| crystal | space group | system | functional | remark | computed direct band gap [eV] |
|---|---|---|---|---|---|
| O3SiSr | Pna21 | (010)-oriented surface, t_film = 16.9 Å | HSE12s | - | 5.579 |
| Cs2SnHg2Te4 | C2/m | (010) surface, 9.4 Å film | HISS+SOC | - | 1.406 |
| radium gallium arsenide (RaGaAs) | P3m1 | - | PBEsol | doubtful: the gap is so narrow that the bands may be crossed or inverted | 0.640 |
| AsLaSSr | R3m | (11-20)-oriented surface, t_film = 6.5 Å | PBEsol | - | 0.373 |
| AgInTiS3 | - | (010) film, about 8 Å thick (on the ordered crystal's own axes), with Li for the outermost In | PBEsol | doubtful: the gap is so narrow that the bands may be crossed or inverted | 0.051 |
| ClIRb | P-1 | (100)-oriented surface, t_film = 18.3 Å | HSE06 | - | 2.953 |
| ordered Cs0.2Rb0.8Br | I4/mmm | (001)-oriented surface, t_film = 17.3 Å | r²SCAN+D3(BJ) | - | 4.922 |
| cubic F2Hg | - | (110)-oriented surface, t_film = 15.7 Å | PBEsol | - | 0.947 |
| ordered In0.25Ga0.5Al0.25P | P3m1 | (11-20)-oriented surface, t_film = 9.8 Å | r²SCAN | - | 2.005 |
| strontium tin sulfide (SrSnS2) | Pmn21 | - | r²SCAN | - | 0.731 |
| RbCuC2 | P4/mmm | (110) surface, 6.3 Å film | HSE06 | - | 3.407 |
| BiPSc2 | P63/mmc | (11-20)-oriented surface, t_film = 3.8 Å | HSEsol+SOC | - | 1.173 |